Formula & System & Method & Remark & Result \\
\hline
regular Ga-O bond near the interface of Al2O3 on GaN(0001) & 0.1 Å into the amorphous Al2O3 from interface 1, the Ga face, (0001), of GaN against Al2O3, total charge 0, reaction: Ga-O + H2 → Ga-H + H-O & HSE06 + transition-state theory with a kT/h prefactor & one path at one site in one model; not checked against measurements & base-10 logarithm of the zero-point-corrected forward rate in s⁻¹ at 125 °C 3.0; base-10 logarithm of the zero-point-corrected forward rate in s⁻¹ at 400 °C 7.3; log10 of the ZPE-corrected reverse rate constant in s⁻¹ at 125 °C 9.9; log10 of the ZPE-corrected reverse rate constant in s⁻¹ at 400 °C 11.4 \\
the aqueous cleavage of the Si-O bond of SiF3-OSO2OH (a cluster model of SiO2 in sulfuric acid) by acid hydrolysis with H3O⁺ & 3 further explicit waters, etchant at 1 mol/L, associative path & ωB97M-V/SMD//B3LYP-D4 & this method missed its lab check; a lower path may exist; probably too high, as the hydronium must stay beside the bond & gas-phase electronic energy component of the Gibbs free energy of activation at 25 °C 84.1 kJ/mol; contribution of implicit solvation to the free energy of activation at 25 °C -36.8 kJ/mol; contribution of the zero-point energy change to the free energy of activation at 25 °C -17.1 kJ/mol; thermal correction to ΔH‡ at 25 °C (ZPE not included) 2.5 kJ/mol; entropy term (-TΔS) of the free energy barrier at 25 °C -7.9 kJ/mol \\
amorphous Ga$_2$O$_3$ (a-Ga$_2$O$_3$) & Ga atom (bonded to 5 O at 1.81 to 2.15 Å), defect-free, melt-quenched sample 3 & HSE06 on r2SCAN geometries & such values missed their lab check; a learned potential made the glass & ⁷¹Ga quadrupolar coupling constant C_Q -24.9 MHz \\
Cu(001) (A1)/Ru(10-10) (A3) heterojunction & stacking from bottom to top, 11:6 coincidence cell, strain ≤ 1.8%, close-packed rows rotated by 18° from one crystal to the next & RPBE & the same calculation in r2SCAN missed its lab check; an idealized interface & work of adhesion of Ru on Cu 2.68 J/m^2 \\
gas-phase reaction NHCHCHNH → NHCHCN + H2 & - & ωB97M-V//PBE0-D3(BJ) & not checked against measurements & ΔH$_{rxn}$ at 298 K 76.0 kJ/mol \\
clean RuAl(110) & C atom (in C5H16NSi2; bonded to 3 H and Si; one of 5 alike) of reacted SiMe3(NHSiMe3) (split into C5H16NSi2 (on Ru) and CH3 (on Ru)), θ = 1.00 nm⁻² & RPBE ΔSCF on r2SCAN+rVV10 geometries & its lab check passed, but had no case like this; other products may be lower & C 1s core-level binding energy relative to E$_F$ (calibrated against one experimental peak) 284.16 eV \\
baddeleyite-type hafnium oxide & Hf-site Cd (CdHf), charge -2, atom: Hf with 7 O at 1.95 to 2.30 Å, 3.9 Å from the defect & PBEsol ΔSCF on r2SCAN geometries & such values missed their lab check, which had only other elements; the frozen core may make Hf's shifts 10 to 20% too large & Hf 4f binding energy shift with respect to the pristine bulk -0.57 eV \\
gaseous ZnC11H27N3O in the saturated vapor over solid Zn2(C10H24N3O)2(Me)2 (C10H24N3O has SMILES CN(C)CC([O-])(CN(C)C)CN(C)C) & P21/c molecular crystal with 2 formula units in the primitive unit cell & r2SCAN+rVV10//rev-vdW-DF2 & the same calculation in rev-vdW-DF2 missed its lab check on differences between like compounds; melting and decomposition are ignored & molar fraction at a saturation vapour pressure of 1 Torr 0.24 \\
amorphous SiO$_2$ with 4.1 × 10¹⁴ Si-CH$_3$ groups/cm² & etch step (*O)2Si(CH3)2 + HF(g) + H2O(g) → (*O)SiF(CH3)2 + *OH + H2O(g) (HF breaking the Si-O back bond, with H2O as the proton's relay), cleavage of the 1.65 Å bond of the Si initially coordinated by O at 1.64 and 1.65 Å and C at 1.84 and 1.85 Å, cell area 1.45 nm² & r2SCAN+rVV10 & not checked against measurements; a lower adsorbed state, with the proton already passed, may exist; one patch of a glass that a learned potential made; one site of one small amorphous model & co-adsorption energy of the two reactant molecules (negative if bound) -1.13 eV \\
Si-doped antipolar orthorhombic Pbca HfO$_2$ with 6.25% of the cation sites occupied by Si & -1% biaxial strain relative to the polar phase's (111) plane, lowest-energy orientation for this phase, one Hf$_{30}$Si$_2$O$_{64}$ SQS cell & HSE06 on r2SCAN+rVV10 geometries & not checked against measurements & highest occupied energy level vs. that of the ferroelectric Pca2_1 film, aligned on the anions 0.10 eV; conduction-band offset relative to the polar Pca21 film (anion-aligned) -0.36 eV \\
non-crystalline In–Ga–Zn oxide with [In]:[Ga]:[Zn] = 3:1:2 & In atom (bonded to 6 O; 3.69 Å from the defect) at interstitial H (charge -1; as H on metal; nearest metals In at 1.7 Å, In at 3.1 Å, In at 3.3 Å, Ga at 3.6 Å and Zn at 3.7 Å) & LAK on r2SCAN geometries & such values missed their lab check, which had only other elements; a learned potential made the glass; usually not the lowest form at this charge & ¹¹⁵In quadrupolar coupling constant C_Q 222 MHz \\
anatase TiO2 with 2 Ga for Ti and 2 Ta for Ti in 8 formula units & lowest arrangement found, stress-free, space group C2/m, the ideal anatase cell's axes a ≤ b & r2SCAN+rVV10 & this method missed its lab check & a-axis soft-mode frequency 140 cm^-1; soft-mode frequency (E ∥ b) 193 cm^-1; c-axis soft-mode frequency 333 cm^-1; relative contribution of the soft mode to the lattice dielectric constant along a 0.15; ratio of the soft-mode dielectric strength to the ionic permittivity along b 0.12; fractional soft-mode contribution to ε$_{ion}$ along c 0.26 \\